Ti$_{5}$Cu$_{3}$Al$_{2}$ (space group P3m1, no. 156)
functional: r2SCAN meta-GGA
density of states within about 0.4 eV of the Fermi energy: 0.765 states/eV per atom

FeCo$_{4}$ (space group P$\bar{3}$m1, no. 164)
functional: r2SCAN meta-GGA
volume: 11 Å3/atom

Li$_{2}$SrSnSe$_{4}$ (space group I$\bar{4}$2m, no. 121)
functional: HISS+SOC
computed direct band gap: 3.009 eV

Cs$_{2}$BaCd$_{2}$Se$_{4}$ (space group C2/m, no. 12)
functional: HSE06 hybrid DFT
volume: 36 Å3/atom

Bi$_{3}$GaO$_{6}$ (space group P2$_{1}$/c, no. 14), (001)-oriented surface, 16.2 Å slab
functional: SevenNet-l3i5 (machine-learned potential)
remark: doubtful: the cells may differ in a second way, such as a distortion that only some of them made, so their differences needn't come from the stated change
surface formation energy: 0.7 J m-2

CuNbO$_{3}$ (space group P2$_{1}$/c, no. 14)
functional: SevenNet-0 (machine-learned potential)
B$_{0}$: 157 GPa

Mg5Bi, (10-10) film, about 8 Å thick ({11-20} on the underlying hexagonal axes), with In for the outermost Mg
functional: r2SCAN meta-GGA
computed bandgap: 0.0 eV

SnGe$_{3}$Te$_{4}$ (space group R3m, no. 160), neutral $\mathrm{Ge_{Sn}}$ center, 32-atom simulation cell, with respect to the elemental phases
functional: r2SCAN meta-GGA
defect formation energy: 0.4 eV